- GeSc2Te4 (I-4m2), (100) surface, 14.6 Å film: PBE (remark: doubtful: it includes the strain energy of another functional's geometry) γ_surf 0.2 J m⁻²
- CCa4I2Te (C2/m), (010) surface plane, 8.3-Å-thick slab: SevenNet-l3i5 (machine-learned potential) γ_surf 0.4 J m⁻²
- zirconium dioxide (Pca21), (100) surface plane, 7.8-Å-thick slab: r2SCAN (remark: doubtful: it includes the strain energy of another functional's geometry) γ_surf 1.4 J m⁻²; vs observed: ZrO2 (phase not stated): mean surface energy 0.6 J/m²
- ordered In0.5Ga0.5S (Pmn21), (100) surface plane, 9.4-Å-thick slab: PBE (remark: doubtful: it includes the strain energy of another functional's geometry) γ_surf 0.5 J m⁻²
- rock-salt scandium nitride, (001) surface plane, 4.5-Å-thick slab: r2SCAN+D3(BJ) γ_surf 1.6 J m⁻²
- ordered NbW0.5Mo0.5 (Cmm2), (010) surface plane, 4.6-Å-thick slab: PBE γ_surf 2.6 J m⁻²
- sodium thallide (Pm-3m), (110) surface plane, 8.1-Å-thick slab: vdW-DF2 (remark: doubtful: it includes the strain energy of another functional's geometry) γ_surf 0.4 J m⁻²
- ordered HgS0.2Se0.4Te0.4 (R3m), (11-20) surface plane, 6.8-Å-thick slab: PET-MAD-S 1.6 (machine-learned potential) γ_surf 0.2 J m⁻²
- Ni2In3 (P-3m1), (10-10) surface, 7.5 Å film: PBE (remark: doubtful: it includes the strain energy of another functional's geometry) γ_surf 1.2 J m⁻²
- AuPd (P-6m2), (11-20) surface plane, 7.0-Å-thick slab: EAM (force field) γ_surf 1.4 J m⁻²
- β-silicon nitride (P63/m), (0001) surface plane, 7.3-Å-thick slab: r2SCAN (remark: doubtful: it includes the strain energy of another functional's geometry) γ_surf 3.0 J m⁻²; vs observed: Si3N4 (phase not stated): mean surface energy 1.8 J/m² (powder, clean, not oxidised)
- GeNiPdSi (P21), (001) surface plane, 16.7-Å-thick slab: PBEsol (remark: doubtful: the cells may differ in a second way, such as a distortion that only some of them made, so their differences needn't come from the stated change) γ_surf 1.1 J m⁻²